Computed values

compound, space group, method, result
CaMgGe, "Pnma, no. 62", DFT-r2SCAN, rms displacement along one axis at 298 K (Ca) 0.100 Å; rms displacement along one axis at 298 K (Mg) 0.098 Å; rms displacement along one axis at 298 K (Ge) 0.089 Å
caesium permanganate (CsMnO4), "Pnma, no. 62", DFT-r2SCAN, rms displacement along one axis at 298 K (Cs) 0.170 Å; rms displacement along one axis at 298 K (Mn) 0.167 Å; rms displacement along one axis at 298 K (O) 0.215 Å
magnesium tetraborate (MgB4O7), "Cmcm, no. 63", DFT-r2SCAN, rms displacement along one axis at 298 K (Mg) 0.066 Å; rms displacement along one axis at 298 K (B) 0.057 Å; rms displacement along one axis at 298 K (O) 0.059 Å
Mg6ZnCoO8, P4/mmm, r²SCAN+U, rms displacement along one axis at 298 K (Mg) 0.065 Å; rms displacement along one axis at 298 K (Zn) 0.068 Å; rms displacement along one axis at 298 K (Co) 0.061 Å; rms displacement along one axis at 298 K (O) 0.065 Å
B6P, R-3m, DFT-r2SCAN, rms displacement along one axis at 298 K (B) 0.057 Å; rms displacement along one axis at 298 K (P) 0.049 Å
BeCN2, "I-4m2, no. 119", DFT-r2SCAN, rms displacement along one axis at 298 K (Be) 0.086 Å; rms displacement along one axis at 298 K (C) 0.077 Å; rms displacement along one axis at 298 K (N) 0.085 Å
LaCuTeS, "P21/c, no. 14", DFT-r2SCAN, rms displacement along one axis at 298 K (La) 0.090 Å; rms displacement along one axis at 298 K (Cu) 0.118 Å; rms displacement along one axis at 298 K (Te) 0.092 Å; rms displacement along one axis at 298 K (S) 0.090 Å
HfTi2S6, P-31m, r²SCAN+rVV10, rms displacement along one axis at 298 K (Hf) 0.097 Å; rms displacement along one axis at 298 K (Ti) 0.107 Å; rms displacement along one axis at 298 K (S) 0.089 Å
SrMgBiF, "P4/nmm, no. 129", r²SCAN+rVV10, rms displacement along one axis at 298 K (Sr) 0.109 Å; rms displacement along one axis at 298 K (Mg) 0.112 Å; rms displacement along one axis at 298 K (Bi) 0.101 Å; rms displacement along one axis at 298 K (F) 0.115 Å
SrFeF4, "I4/mcm, no. 140", r²SCAN+U, rms displacement along one axis at 298 K (Sr) 0.093 Å; rms displacement along one axis at 298 K (Fe) 0.121 Å; rms displacement along one axis at 298 K (F) 0.134 Å
cubic spinel CuIn5S8, -, DFT-r2SCAN, rms displacement along one axis at 298 K (Cu) 0.130 Å; rms displacement along one axis at 298 K (In) 0.103 Å; rms displacement along one axis at 298 K (S) 0.095 Å
Al2SnTe, "I-42d, no. 122", r²SCAN+rVV10, rms displacement along one axis at 298 K (Al) 0.118 Å; rms displacement along one axis at 298 K (Sn) 0.112 Å; rms displacement along one axis at 298 K (Te) 0.106 Å